First-principles data

DFT-HSE06 run on scandium titanium nitride (ScTi4N5) (space group Immm, no. 71) finished: calculated bandgap energy = 0.00 eV